Calculated properties

r2SCAN+rVV10 gives Tl3ScNp2Te6 (space group C2/m) an electron effective mass at 2° from the a axis of 0.71 m0, an electron effective mass along [010] of 1.1 m0 and a me* (2° from c*) of 3.2 m0.